Calculated properties

Formula  Space group  Method  Mean distance from Cd to its 4 nearest neighbours [Å]  Mean distance from Zn to its 4 nearest neighbours [Å]
Zn3CdSe4  Cm  PBEsol  2.596  2.459